Simulation summary

| Formula | Space group | System | Theory | Remark | Result |
|---|---|---|---|---|---|
| Ti2WFe3 | P4/mmm | - | PBEsol+SOC | - | density of states within about 0.2 eV of the Fermi level 0.731 states/eV per atom; largest spin moment on one atom 1.146 μB; largest orbital moment on one atom, in size 0.045 μB |
| MnPd5P | No. 123 | same cell size and shape as MnNi5P | GGA-PBEsol | - | density of states within about 0.2 eV of the Fermi level 0.230 states/eV per atom; spin polarisation near the Fermi level 64.85 %; largest spin moment on one atom 3.485 μB; magnetocrystalline anisotropy (positive for an easy axis) -0.026 meV/atom; magnetocrystalline anisotropy per volume (positive for an easy axis) -0.371 MJ/m³; orbital moment of the most magnetic element 0.005 μB |
| Li2CdSn | F-43m | on the lattice of Li2MgSn | sX-LDA | - | density of states within about 0.2 eV of the Fermi level 0.088 states/eV per atom |
| ZrTaS2Te2 | No. 156 | - | LDA | - | density of states within about 0.2 eV of the Fermi level 0.605 states/eV per atom |
| YAg2Ga2 | No. 139 | same cell size and shape as YAg2Si2 | HSE12s | - | density of states within about 0.2 eV of the Fermi level 0.443 states/eV per atom |
| Ca2Cu3PdGe2P2 | No. 5 | +2.4% biaxial strain parallel to (001), zero out-of-plane strain | GGA-PBEsol | - | density of states within about 0.2 eV of the Fermi level 0.267 states/eV per atom; energy relative to the unstrained cell 12.23 meV/atom; mean in-plane stress, positive in tension 4.895 GPa |
| Zr2MoGe2 | No. 127 | - | MS2 | - | density of states within about 0.2 eV of the Fermi level 0.326 states/eV per atom |
| FeCo5Al4 | No. 123 | - | LDA | - | density of states within about 0.2 eV of the Fermi level 0.499 states/eV per atom; spin polarisation near the Fermi level 1.11 %; largest spin moment on one atom 2.677 μB; magnetocrystalline anisotropy (positive for an easy axis) 0.015 meV/atom; magnetocrystalline anisotropy per volume (positive for an easy axis) 0.211 MJ/m³; orbital moment of the most magnetic element 0.071 μB |
| NiAu3In | No. 107 | under biaxial strain of -2% in the (100) plane | AM05 | - | density of states within about 0.2 eV of the Fermi level 0.558 states/eV per atom |
| Pd3Se4 | No. 12 | - | GGA-PBEsol | - | density of states within about 0.2 eV of the Fermi level 0.443 states/eV per atom |
| cubic barium nickelate | - | same cell size and shape as SrNiO3 | AM05+U | - | density of states within about 0.2 eV of the Fermi level 0.561 states/eV per atom; largest spin moment on one atom 1.114 μB |
| RuSi2 | No. 123 | - | HSE | - | density of states within about 0.2 eV of the Fermi level 0.157 states/eV per atom; mean Fermi velocity 5.480 10⁵ m/s |
| TaCrW2C3 | No. 160 | - | v2-sregTM | - | density of states within about 0.2 eV of the Fermi level 0.550 states/eV per atom |
| NiAs-type PtSn | P63/mmc | +2.25% biaxial strain in the (11-20) plane, other dimensions held | r²SCAN | - | density of states within about 0.2 eV of the Fermi level 0.383 states/eV per atom; mean Fermi velocity 9.457 10⁵ m/s; energy relative to the unstrained cell 20.28 meV/atom; mean in-plane stress, positive in tension 6.746 GPa |
| TaSn2S6 | No. 148 | strained +1.5% in shear between [11-20] and [0001] | HSE12s | - | density of states within about 0.2 eV of the Fermi level 0.193 states/eV per atom |
| L12 TiPt3 | - | - | HSE | doubtful | density of states within about 0.2 eV of the Fermi level 0.214 states/eV per atom; mean Fermi velocity 3.498 10⁵ m/s |